First-principles data

BaHfLa2O6 [R3, rhombohedral], using the SrLa2HfO6 cell parameters | RS-DDH | calculated band gap 6.2 eV
AgAlO2 [P63/mmc] | QSGW | calculated band gap 3.7 eV [observed: AgAlO2 (β, cristobalite type): band gap 2.83 eV]
Na2InGaTe4 [I-42m] | rSCAN | calculated band gap 0.7 eV
Cu5F8In [I-4, tetragonal] | BLYP | calculated band gap 0.0 eV
Mg4SeTe3 [Pm, monoclinic] | hybrid DFT (HSE06) | calculated band gap 2.9 eV
2H-tungsten(IV) selenide | rev-vdW-DF2 | calculated band gap 1.0 eV [observed: band gap 1.2 eV (layer-type)]
Al5Bi3Se3 [Pmm2, orthorhombic] | rSCAN | calculated band gap 0.3 eV
HfCl2I2 [P2/c] | HSEsol | calculated band gap 3.4 eV
RbSeTeY [R3m, rhombohedral] | DFT (r2SCAN) | calculated band gap 1.8 eV
MgGa [P-6m2] | hybrid DFT (HSE06) | calculated band gap 0.0 eV
BaO2 [Fm-3m] | DFT (LDA) (remark: doubtful: a missing or small moment may come from starting with too little spin, or none) | calculated band gap 0.0 eV
CGaV2 [R3m, rhombohedral], using the Ta2GaC cell parameters | DFT (PBEsol) | calculated band gap 0.0 eV